According to LAK on r2SCAN geometries, an O atom (bonded to 2 In and 1 Ga; 2.70 Å from the defect) at an O vacancy holding two H (charge 0; as two H on metals; the missing O was bonded to 2 Ga and 2 Zn; nearest metals Ga at 1.8 Å, Zn at 2.1 Å, Ga at 2.7 Å, Zn at 2.7 Å and Zn at 3.6 Å) in amorphous InGaZnO4 of low density (5.24 g/cm³) (remark: such values missed their lab check; a learned potential made the glass; includes a lasting rearrangement of the glass) has a ¹⁷O quadrupolar coupling constant C_Q of 4.09 MHz.